DFT results

laitakarite (Bi<sub>4</sub>Se<sub>3</sub>), uniaxial strain ε = +2.4% along [11-20]
functional: r2SCAN+D3(BJ)-ATM
energy relative to the unstrained structure: 2.837 meV atom⁻¹
uniaxial stress σ (positive in tension): 1.221 GPa

Ti<sub>2</sub>Si<sub>5</sub>C<sub>7</sub> in R3m, #160, ε<sub>biax</sub> = -2.25% in the (0001) plane, all other strains zero
functional: MACE-MPA-0 (machine-learned potential)
energy relative to the unstrained structure: 18.27 meV atom⁻¹
average in-plane stress (tensile positive): -11.95 GPa

rock-salt lead(II) telluride, +2.4% [110]/[001] shear strain
functional: rSCAN
energy relative to the unstrained structure: 0.977 meV atom⁻¹
shearing stress (τ): 0.375 GPa

Al<sub>4</sub>Ru<sub>6</sub>SiGe in C2/m, #12, +1% [100] uniaxial strain, lateral dimensions fixed
functional: SevenNet-0 (machine-learned potential)
energy relative to the unstrained structure: 1.097 meV atom⁻¹
uniaxial stress σ (positive in tension): 2.597 GPa

ZrGeO4 in P4/nbm, +2% biaxial strain in the (001) plane, other dimensions held
functional: r2SCAN+D3(BJ)
energy relative to the unstrained structure: 13.44 meV atom⁻¹
average in-plane stress (tensile positive): 10.04 GPa

Na<sub>2</sub>O (disodium oxide) in Fd-3m, #227, biaxial ε<sub>∥</sub> = +1%, (111) plane
functional: r2SCAN+D3(BJ)-ATM
energy relative to the unstrained structure: 0.492 meV atom⁻¹
average in-plane stress (tensile positive): 0.197 GPa

intermetallic MoFeIr<sub>2</sub> in P4/mmm, #123, uniaxial strain ε = -2.4% along [001]
functional: MACE-MPA-0 (machine-learned potential)
energy relative to the unstrained structure: 9.797 meV atom⁻¹
uniaxial stress σ (positive in tension): -8.904 GPa

α-carbon monoxide, uniaxial strain ε = -2.4% along [001]
functional: r2SCAN+D3(BJ)
remark: doubtful: the cell may not be fully relaxed
energy relative to the unstrained structure: 0.446 meV atom⁻¹

magnesium tin cadmium selenide Mg<sub>2</sub>SnCdSe<sub>4</sub> in C2/m, #12, biaxial ε<sub>∥</sub> = -0.75%, (010) plane
functional: PET-MAD-S 1.6 (machine-learned potential)
energy relative to the unstrained structure: 0.973 meV atom⁻¹
average in-plane stress (tensile positive): -0.900 GPa

CsBi<sub>4</sub>Te<sub>6</sub> (cesium bismuth telluride) in C2/m, #12, biaxial ε<sub>∥</sub> = +1%, (100) plane
functional: PET-OMAD-S (machine-learned potential)
energy relative to the unstrained structure: 1.179 meV atom⁻¹
average in-plane stress (tensile positive): 0.517 GPa

cobalt nickel silicide CoNiSi<sub>2</sub> in Pmc2<sub>1</sub>, #26, biaxial ε<sub>∥</sub> = +0.5%, (001) plane
functional: PET-OMat-S (machine-learned potential)
energy relative to the unstrained structure: 0.483 meV atom⁻¹
average in-plane stress (tensile positive): 1.297 GPa

rutile stannic oxide in P4<sub>2</sub>/mnm, #136, +1.6% [110] uniaxial strain, lateral dimensions fixed
functional: rVV10
energy relative to the unstrained structure: 3.371 meV atom⁻¹
uniaxial stress σ (positive in tension): 5.442 GPa

AlGaN2 in P3m1, -2.4% uniaxial strain along [0001]
functional: DFT-PBEsol
energy relative to the unstrained structure: 6.749 meV atom⁻¹
uniaxial stress σ (positive in tension): -8.004 GPa
direction-averaged hole mass m<sub>h</sub> (harmonic mean): 0.769 m₀

Mo4WAl in C2/m, +2% biaxial strain in the (001) plane
functional: SevenNet-l3i5 (machine-learned potential)
energy relative to the unstrained structure: 10.02 meV atom⁻¹
average in-plane stress (tensile positive): 5.011 GPa

Ti2FePd9 in P4/mmm, +3% shear strain between [001] and [100]
functional: CHGNet 0.3.0 (machine-learned potential)
energy relative to the unstrained structure: 1.991 meV atom⁻¹
shearing stress (τ): 1.422 GPa

ordered InP<sub>0.5</sub>As<sub>0.5</sub> in Pm, #6, biaxial ε<sub>∥</sub> = +1%, (100) plane
functional: DFT-r2SCAN
energy relative to the unstrained structure: 1.951 meV atom⁻¹
average in-plane stress (tensile positive): 1.143 GPa

L12 Co<sub>3</sub>Ta in Pm-3m, #221, +2.25% [001]/[110] shear strain
functional: EAM (force field)
energy relative to the unstrained structure: 2.241 meV atom⁻¹
shearing stress (τ): 2.588 GPa

CdI2-type palladium ditelluride, biaxial ε<sub>∥</sub> = -1.5%, (10-10) plane
functional: PET-OMat-S (machine-learned potential)
energy relative to the unstrained structure: 3.411 meV atom⁻¹
average in-plane stress (tensile positive): -1.473 GPa

SnGeSeTe in Pm, #6, biaxial ε<sub>∥</sub> = -1.5%, (001) plane
functional: rev-vdW-DF2
energy relative to the unstrained structure: 2.942 meV atom⁻¹
average in-plane stress (tensile positive): -0.997 GPa

cubic CsPbCl3 in Pm-3m, +1% uniaxial strain along [110]
functional: DFT-PBEsol
energy relative to the unstrained structure: 0.151 meV atom⁻¹
uniaxial stress σ (positive in tension): 0.164 GPa

intermetallic Fe<sub>7</sub>Al in I4/mmm, #139, biaxial ε<sub>∥</sub> = +3.6%, (001) plane
functional: DFT (LDA)
energy relative to the unstrained structure: 20.59 meV atom⁻¹
average in-plane stress (tensile positive): 8.260 GPa

CaSb in P63/mmc, +4.5% biaxial strain in the (0001) plane
functional: TPSSh
remark: doubtful
energy relative to the unstrained structure: 29.75 meV atom⁻¹

scandium cobalt arsenide Sc<sub>2</sub>CoAs in Amm2, #38, biaxial ε<sub>∥</sub> = -2.4%, (010) plane
functional: MACE-MPA-0 (machine-learned potential)
energy relative to the unstrained structure: 10.54 meV atom⁻¹
average in-plane stress (tensile positive): -4.029 GPa

intermetallic Pt<sub>3</sub>In<sub>2</sub> in P6<sub>3</sub>/mmc, #194, uniaxial strain ε = -3% along [1-100]
functional: DFT-r2SCAN
energy relative to the unstrained structure: 11.70 meV atom⁻¹
uniaxial stress σ (positive in tension): -6.760 GPa